Calculated properties

Task: estimate the revTPSS result for tungsten digermanide in Pnma, no. 62.
Answer: density 11.78 g/cm³ and states at Fermi level 0.13 per eV per atom
In experiments on WGe2 (MoSi2 type, I4/mmm), the density is 12.1 g/cm³ (X-ray density, Ge-rich limit of homogeneity range, X-ray powder diffraction).

Q: What does r2SCAN, against HSE06's band edges give for Be at an interstitial site in bismuth niobate in Pnna, no. 52?
A: The defect's donor level, below the conduction-band bottom is 0.82 eV and the defect's deepest level, from the nearer band edge is 0.82 eV.

Task: estimate the DFT (r2SCAN) result for the (100) facet of YGa7Al24N32 (yttrium gallium aluminum nitride) in Cm, no. 8.
Answer: surface energy 2.04 J/m2

Q: What does DFT (r2SCAN) give for Ba3P6O6N8 in P-3, no. 147?
A: The density is 4.43 g/cm³, the energy above competing phases is -69 meV/atom and the cohesive energy is 5.35 eV/atom.

Task: estimate the hybrid DFT (HSE06) result for spiroffite (Mn2Te3O8).
Answer: theoretical least direct gap 3.65 eV

Q: What does DFT (r2SCAN) give for the (102) surface of chalcopyrite CdSnAs2 in I-42d?
A: The surface energy is 0.59 J/m2.

Task: estimate the r2SCAN+rVV10 result for the (210) surface of CaMgSi in Pnma.
Answer: surface energy 1.05 J/m2

Task: estimate the r2SCAN+U result for Pb2Mn2CrO9 (lead manganese chromium oxide) in P-1, no. 2.
Answer: formation energy -1.73 eV/atom